Calculated properties

The (10-10) surface of ErSi2 (space group P6/mmm) (ending in Si over Er) was studied in r2SCAN, where its azimuthally averaged tensile surface stress equals 0.2 N/m. Within r2SCAN+rVV10, Na(CH₄ON₂)Cl·H₂O (100) (space group C2) (top layer H, then H and N) is found to have an azimuthally averaged tensile surface stress of 0.2 N/m. CaLaSb₄ (110) (space group Cmmm) (top layer half a layer of LaSb₂, then CaSb₂) was studied in r2SCAN+rVV10, where its azimuthally averaged tensile surface stress equals 0.2 N/m. CoDy₂Ge₂ (20-1) (space group C2/m) (top layer Dy, then DyGe) was studied in r2SCAN, where its azimuthally averaged tensile surface stress equals 1.2 N/m. Within r2SCAN+rVV10, Fe₂Te₂Y₅ (001) (space group Cmcm) (top layer Te, then Y) is found to have an azimuthally averaged tensile surface stress of 0.2 N/m. B₂Rh₂Sr (010) (space group Fddd) (top layer B, then SrRh₂) was studied in r2SCAN, where its azimuthally averaged tensile surface stress equals 2.3 N/m. AsCo₂LaN (100) (space group Cmcm) (top layer AsCo2LaN, then AsCo2LaN) was studied in r2SCAN, where its azimuthally averaged tensile surface stress equals 0.0 N/m. δ-Al₃Pd₂ (01-11) (top layer Al, then Pd) was studied in r2SCAN, where its azimuthally averaged tensile surface stress equals 0.4 N/m. OSeZn₂ (110) (space group I-42d) (top layer Zn, then OSe) was studied in r2SCAN, where its azimuthally averaged tensile surface stress equals 0.1 N/m. Within r2SCAN, Fe₃N₂ (010) (space group Pbcm) (top layer half a layer of N, then Fe₂N) is found to have an azimuthally averaged tensile surface stress of 1.1 N/m. InMg₃Pd₄ (001) (space group I4/mmm) (top layer half a layer of MgIn, then 2 Pd) was studied in r2SCAN, where its azimuthally averaged tensile surface stress equals 1.9 N/m. Within r2SCAN, O₅SiSr₃ (001) (space group P4/ncc) (top layer half a layer of Sr, then O) is found to have an azimuthally averaged tensile surface stress of -0.4 N/m. B2 CoTi (111) (space group Pm-3m) (top layer half a layer of Ti, then Co) was studied in r2SCAN, where its azimuthally averaged tensile surface stress equals 2.3 N/m. Within r2SCAN+rVV10, Bi₄La₃Pt₃ (100) (space group I-43d) (top layer half a layer of La₂Pt₂, then 2 Bi) is found to have an azimuthally averaged tensile surface stress of 0.8 N/m. Within r2SCAN+rVV10, Bi₂ClInS₄ (001) (space group C2/m) (top layer half a layer of Cl, then S) is found to have an azimuthally averaged tensile surface stress of 0.1 N/m. The (01-11) surface of Li3HoSb2 (space group P-3m1) (ending in half a plane of Li over Li and Sb) was studied in r2SCAN, where its azimuthally averaged tensile surface stress equals 0.5 N/m.